Formula; Space group; Case; Theory; Remark; Result
Sn3Hf3S2Se10; Cm, no. 8; -; r2SCAN+D3(BJ); -; N(E) within ~0.4 eV of EF 0.200 states/eV per atom
AlLiPdSc; I-4m2, no. 119; -; MACE-MPA-0 (machine-learned potential); -; "modulus of rigidity (Hill average) 43.78 GPa; VRH Young's modulus 111.4 GPa; C11 114.6 GPa; C12 65.16 GPa; C44 64.18 GPa; νH 0.273"
GaCo4Hf3; P4/mmm, no. 123; -; PET-OMat-S (machine-learned potential); -; V/N 14.9 Å^3/atom
Hg2CdMgSe4; I-42m, no. 121; +3% biaxial strain in the (110) plane; SevenNet-0 (machine-learned potential); -; V/N 30.6 Å^3/atom
Cd4Ir5Hf; P4/mmm, no. 123; -; OFR2; -; N(E) within ~0.2 eV of EF 0.565 states/eV per atom
Cu5Pt3; I-4m2, no. 119; -; DFT-LDA; -; N(E) within ~0.2 eV of EF 0.534 states/eV per atom
FeMn; P-6m2, no. 187; P-6m2 order with 56% unlike pairs; RPA@PBEsol; doubtful: it includes the strain energy of another functional's geometry; total energy with respect to the P-3m1-ordered phase 6.838 meV/atom
SnPb3Se4; R-3m, no. 166; -; optB88-vdW; -; calculated minimum direct band gap 0.281 eV